Computed values

At the r2SCAN+D3(BJ) level, C3HClTe3 (P2_1/c) (external pressure of 4 GPa) shows a direction-averaged hole mass m_h (harmonic mean) of 1.178 m₀.

At the hybrid DFT (HSE06) level, In1 Mn4 Zr1 (F-43m) (tetrahedral spin order) shows a magnetic moment per atom of 0.00 μ_B/atom.

At the MACE-MPA-0 (machine-learned potential) level, Ag1 Te2 Ti1 (Cm) shows a V/N of 26.7 A^3/atom.

According to DFT-PBEsol, Bi1 Ga1 Pt2 Zr2 (I-42d) has a CBM effective mass of 0.82 m₀.

At the rev-vdW-DF2 level, Ge1 I1 La1 Zn1 (R-3m) (+2.4% isotropic strain within the (0001) plane) shows a V/N of 29.9 A^3/atom.

At the GW (G₀W₀@r2SCAN) level, Be2 S1 Se2 Zn1 (Cmc2_1) shows a calculated direct gap E_g,dir of 4.794 eV.

At the DFT-PBEsol level, Cu1 Ga1 Pt1 Zn1 (F-43m) shows a frequency of the lowest Γ-point optical mode (negative values denote imaginary frequencies) of 103.6 1/cm.

According to DFT-PBEsol, Ba3 Ga2 O6 (I4/mmm) has a direction-averaged hole mass m_h (harmonic mean) of 1.151 m₀.